DFT-HSE06 run on Ni3Pt3Ti2 (space group Pmmm) (remark: doubtful: it includes the strain energy of another functional's geometry) finished: ΔEf = -0.8 eV/atom
DFT-r2SCAN run on As2GeTi4Zr2 (space group Amm2) finished: maximum distance from Ti to its first-shell neighbors = 3.169 angstrom
DFT (LDA) run on PtRh3Sr2 (space group R-3m), under 2.5 GPa finished: electronic density of states near the Fermi level (within about 0.2 eV) = 0.864 states/eV per atom
DFT-PBEsol run on C2Sc (space group C2/m) finished: Debye temperature derived from elastic moduli = 646.3 K
PET-MAD-S 1.6 (machine-learned potential) run on BiSbO4 (space group Cmmm) finished: Debye temperature derived from elastic moduli = 372.8 K
DFT-r2SCAN run on Mo2Mn3Al (space group Cmmm) finished: electronic density of states near the Fermi level (within about 0.2 eV) = 0.410 states/eV per atom
TPSSh run on Ag2MgSe4Sn (space group I-42m), biaxially strained by -1.5% in the (110) plane finished: calculated Eg^dir = 0.844 eV
DFT-r2SCAN run on LiCd2GaTe4 (space group I-42m) (remark: without LO-TO splitting) finished: ω_max(Γ) = 298 cm-1